Calculated properties

We ran DFT-r2SCAN on Nd3AgSiS7 (space group P63) and found that its ε_∞ is 6.76, its ionic dielectric constant is 8.07, its refractive index n is 2.60, its n_max − n_min is 0.031, its below-gap reflectance is 0.197 and its electronic polarisability is 41.7 Å³ per formula unit.
We ran r²SCAN+U and HSE06 on Ni₂Mo₃O₈ (space group P6₃mc) and found that its ε_∞ is 5.93, its ionic dielectric constant is 5.48, its refractive index n is 2.43, its n_max − n_min is 0.462, its below-gap reflectance is 0.174 and its electronic polarisability is 21.1 Å³ per formula unit.
When Bi₂TiO₅ (space group Pnma) is calculated with DFT-HSE06, the ε_∞ is 4.97, the refractive index n is 2.23, the n_max − n_min is 0.139, the below-gap reflectance is 0.145 and the electronic polarisability is 16.6 Å³ per formula unit.
Experimentally, NaN3 (R-3m) has an electronic permittivity of 2.2, a refractive index of 1.38 (in the basal plane) and a size of the birefringence of 0.36 (at 589 nm). We ran DFT-r2SCAN on β-NaN₃ and found that its ε_∞ is 2.27, its ionic dielectric constant is 2.30, its refractive index n is 1.51, its n_max − n_min is 0.404, its below-gap reflectance is 0.041 and its electronic polarisability is 4.08 Å³ per formula unit.
We ran DFT-HSE06 on AgBiS₂ (space group R3̄m) and found that its ε_∞ is 13.1, its refractive index n is 3.62, its n_max − n_min is 0.471, its below-gap reflectance is 0.322 and its electronic polarisability is 17.0 Å³ per formula unit.
When Na₅WO₄N (space group Cmc2₁) is calculated with DFT-r2SCAN, the ε_∞ is 3.00, the ionic dielectric constant is 6.19, the refractive index n is 1.73, the n_max − n_min is 0.020, the below-gap reflectance is 0.072 and the electronic polarisability is 14.2 Å³ per formula unit.
Experimentally, CaZn2Si2O7(H2O) (junitoite) has a refractive index of 1.664 (at 589 nm). We ran DFT-HSE06 on junitoite (CaZn₂Si₂O₇·H₂O) and found that its ε_∞ is 2.73, its refractive index n is 1.65, its n_max − n_min is 0.010, its below-gap reflectance is 0.060 and its electronic polarisability is 14.6 Å³ per formula unit.
In the lab, BiVO4 (phase not stated) shows a refractive index of 2.45 (single crystal, at 670 nm, mean refractive index). When BiVO₄ (space group Cmcm) is calculated with DFT-r2SCAN (remark: has imaginary modes), the ε_∞ is 4.80, the refractive index n is 2.19, the n_max − n_min is 0.057, the below-gap reflectance is 0.139, the electronic polarisability is 12.8 Å³ per formula unit and the highest LO frequency of the IR-active modes is 943 cm-1.
We ran DFT-HSE06 on SnS2O6F2 (space group P21/c) and found that its ε_∞ is 2.68, its refractive index n is 1.64, its n_max − n_min is 0.058, its below-gap reflectance is 0.058 and its electronic polarisability is 13.3 Å³ per formula unit.
When Co(AsF₆)₂ (space group P1̄) is calculated with r²SCAN+U+rVV10 and HSE06, the ε_∞ is 2.14, the ionic dielectric constant is 2.15, the refractive index n is 1.46, the n_max − n_min is 0.013, the below-gap reflectance is 0.036 and the electronic polarisability is 11.6 Å³ per formula unit.
When HgAl₂Te₄ (space group I4̄) is calculated with DFT-HSE06, the ε_∞ is 7.93, the refractive index n is 2.82, the n_max − n_min is 0.053, the below-gap reflectance is 0.226 and the electronic polarisability is 37.5 Å³ per formula unit.
We ran DFT-r2SCAN on LaY3S6 (space group P21/m) and found that its ε_∞ is 6.19, its ionic dielectric constant is 9.48, its refractive index n is 2.49, its n_max − n_min is 0.045, its below-gap reflectance is 0.182 and its electronic polarisability is 36.5 Å³ per formula unit.
When Ca3ZnO4 (space group P4/mmm) is calculated with DFT-r2SCAN (remark: has imaginary modes), the ε_∞ is 3.91, the refractive index n is 1.98, the n_max − n_min is 0.011, the below-gap reflectance is 0.108, the electronic polarisability is 12.1 Å³ per formula unit and the highest LO frequency of the IR-active modes is 667 cm-1.
We ran r²SCAN+U and HSE06 on Li₂MnF₅ (space group C2/c) and found that its ε_∞ is 2.21, its ionic dielectric constant is 5.48, its refractive index n is 1.49, its n_max − n_min is 0.054, its below-gap reflectance is 0.038 and its electronic polarisability is 5.74 Å³ per formula unit.
When Tl₂SiSe₃ (space group P1̄) is calculated with r²SCAN and r²SCAN+rVV10, the ε_∞ is 7.50, the ionic dielectric constant is 12.0, the refractive index n is 2.74, the n_max − n_min is 0.290, the below-gap reflectance is 0.216 and the electronic polarisability is 28.0 Å³ per formula unit.
When PdV₂O₆ (space group C2/c) is calculated with DFT-r2SCAN, the ε_∞ is 6.13, the ionic dielectric constant is 4.14, the refractive index n is 2.48, the n_max − n_min is 0.386, the below-gap reflectance is 0.180 and the electronic polarisability is 18.9 Å³ per formula unit.